According to r2SCAN+D3(BJ), PoSe2 in C2/m, no. 12 has an average nearest-neighbor distance at the 2-coordinate Po site of 2.907 Å.